Calculated properties

ZnY2Pd3 in P4/mmm, #123 was studied in HSE06 hybrid DFT (remark: doubtful: the k-mesh, or the interpolation on it, may be too coarse), where its electronic density of states near the Fermi level (within about 0.2 eV) equals 0.494 states/eV per atom.